DFT results

r2SCAN meta-GGA gives PdLa4Ge in Pmmn an ε_2 at 0.5 eV excluding the intraband (Drude) term of 79, an ε_2 at 0.75 eV excluding the intraband (Drude) term of 52, an ε_2 at 1 eV excluding the intraband (Drude) term of 45, an ε_2 at 1.25 eV excluding the intraband (Drude) term of 36, an ε_2 at 1.5 eV excluding the intraband (Drude) term of 25 and an ε_2 at 2 eV excluding the intraband (Drude) term of 20.
r2SCAN meta-GGA gives AlGa7Ca2 in P-4m2 a reflectance at a wavelength of 450 nm of 65 %, a reflectance at a wavelength of 550 nm of 60 %, a reflectance at a wavelength of 633 nm of 59 % and a reflectance at a wavelength of 650 nm of 59 %.